DFT results

PBEsol+D3(BJ) gives a (100) film of RbO2 (about 10 Å thick) a DOS near EF (about ±0.2 eV) of 1.961 states/eV per atom.
PBEsol gives the CoPt3 (110) surface (P4/mmm, No. 123) (3.8 Å film) a DOS near EF (about ±0.2 eV) of 1.680 states/eV per atom, a spin polarisation in the vicinity of the Fermi level of -26.87 % and a maximum site-projected spin moment of 2.044 μB.
r2SCAN gives the RhGaO4 (110) surface (I4_1md, No. 109) (11.2 Å film) a DOS near EF (about ±0.2 eV) of 0.557 states/eV per atom.
r2SCAN gives the Si3C2Ge (110) surface (Pmn2_1, No. 31) (8.9 Å film) a DOS near EF (about ±0.2 eV) of 0.165 states/eV per atom.
r2SCAN gives the ZrTiSi4 (010) surface (P-1, No. 2) (10.0 Å film) a DOS near EF (about ±0.2 eV) of 0.475 states/eV per atom.
AM05 gives the (10-10) surface of Mg3CuAl3Ge2 (P-62m) (17.4 Å film) a DOS near EF (about ±0.2 eV) of 0.251 states/eV per atom.
OFR2 gives the Sc2Ag3 (110) surface (I4/mmm, No. 139) (9.8 Å film) a DOS near EF (about ±0.2 eV) of 0.823 states/eV per atom.
r2SCAN gives the (110) surface of ZnAl3 (P4/mmm) (10.0 Å film) (remark: doubtful) a DOS near EF (about ±0.2 eV) of 0.320 states/eV per atom.
PBEsol predicts that ZrNb3C2N2 (P4/mmm, No. 123) has a DOS near EF (about ±0.2 eV) of 0.392 states/eV per atom, a G_VRH of 186.2 GPa, a Hill-averaged Young's modulus of 464.3 GPa, an elastic constant C11 of 546.7 GPa, an elastic constant C12 of 270.8 GPa and an elastic constant C13 of 125.9 GPa.
PBEsol gives the (101) surface of Ni2AuSn (I4/mmm) (4.4 Å film) (remark: doubtful) a DOS near EF (about ±0.2 eV) of 0.673 states/eV per atom.
rev-vdW-DF2 gives ZrAu3 (Pmmn, No. 59) a DOS near EF (about ±0.2 eV) of 0.498 states/eV per atom.
LDA gives a (11-20) surface slab of SrAl2H2 (about 14 Å thick, with Cl for the outermost H) a DOS near EF (about ±0.2 eV) of 0.195 states/eV per atom.
r2SCAN gives a (010) surface slab of CaMg2Cu2 (about 9 Å thick (on the ordered crystal's own axes), with Cd for the outermost Mg) (remark: doubtful) a DOS near EF (about ±0.2 eV) of 0.494 states/eV per atom.
PBEsol gives the (110) surface of Y3NbRu4 (P4/mmm) (11.6 Å film) a DOS near EF (about ±0.2 eV) of 0.777 states/eV per atom.
HSE12s predicts that Nb5Mo4Cu (P4/mmm, No. 123) has a DOS near EF (about ±0.2 eV) of 0.683 states/eV per atom.
GAM predicts that Rh3Co4 (R-3m) has a DOS near EF (about ±0.2 eV) of 1.150 states/eV per atom, a spin polarisation in the vicinity of the Fermi level of -65.44 % and a maximum site-projected spin moment of 2.056 μB.
HSE06 gives the CaAuBi2 (100) surface (I4/mmm, No. 139) (9.4 Å film) a DOS near EF (about ±0.2 eV) of 0.377 states/eV per atom.
GAM predicts that the VSnO4 (110) surface (I4_1md, No. 109) (4.6 Å film) has a DOS near EF (about ±0.2 eV) of 0.262 states/eV per atom and a maximum site-projected spin moment of 0.000 μB.
vdW-DF3-opt1 predicts that the Sr4Zn (001) surface (I4/m, No. 87) (8.0 Å film) has a DOS near EF (about ±0.2 eV) of 1.385 states/eV per atom.
PBEsol predicts that the LaGa3Al (100) surface (I4mm, No. 107) (6.7 Å film) (remark: doubtful) has a DOS near EF (about ±0.2 eV) of 0.461 states/eV per atom.
BEEF-vdW gives the Ca2Sn2AsP (110) surface (P4mm, No. 99) (8.9 Å film) a DOS near EF (about ±0.2 eV) of 0.223 states/eV per atom.
LDA gives V3Rh2Pt (P4/mmm, No. 123) a DOS near EF (about ±0.2 eV) of 1.052 states/eV per atom.
BLYP gives LaPdBi2 (P4/nmm, No. 129) a DOS near EF (about ±0.2 eV) of 0.664 states/eV per atom.
PBEsol predicts that the CaMgAl (10-10) surface (P-62m, No. 189) (13.5 Å film) (remark: doubtful) has a DOS near EF (about ±0.2 eV) of 0.626 states/eV per atom.
HSE06 gives the TiNbMo2N4 (11-20) surface (P-6m2, No. 187) (4.3 Å film) a DOS near EF (about ±0.2 eV) of 0.441 states/eV per atom.
HSE06 gives the Hf2ZrNi (110) surface (P4/mmm, No. 123) (11.2 Å film) a DOS near EF (about ±0.2 eV) of 0.714 states/eV per atom.
PBEsol gives Nb3MoRu (Cmcm, No. 63) a DOS near EF (about ±0.2 eV) of 0.458 states/eV per atom, a G_VRH of 98.71 GPa, a Hill-averaged Young's modulus of 259.6 GPa, a Hill-averaged Poisson ratio of 0.315, an aggregate compressional wave velocity VP of 6.124 km/s and a S-wave velocity of the polycrystalline material of 3.181 km/s.
r2SCAN predicts that the Sr2Ca2Mg (110) surface (I4/mmm, No. 139) (14.7 Å film) has a DOS near EF (about ±0.2 eV) of 1.019 states/eV per atom.
HSEsol gives the HfTiMoCo (110) surface (F-43m, No. 216) (4.4 Å film) a DOS near EF (about ±0.2 eV) of 0.979 states/eV per atom.
PBEsol gives Ti2Ag3 (P4/nmm, No. 129) a DOS near EF (about ±0.2 eV) of 0.516 states/eV per atom, a spin polarisation in the vicinity of the Fermi level of 4.91 %, a G_VRH of 43.93 GPa, a Hill-averaged Young's modulus of 118.8 GPa, an elastic constant C11 of 152.6 GPa and an elastic constant C12 of 139.6 GPa.
r2SCAN gives the SrPdZnSn2 (100) surface (P4/nmm, No. 129) (9.1 Å film) (remark: doubtful) a DOS near EF (about ±0.2 eV) of 0.517 states/eV per atom.
r2SCAN gives the NiCu3Al6 (11-20) surface (P3m1, No. 156) (8.2 Å film) a DOS near EF (about ±0.2 eV) of 0.255 states/eV per atom.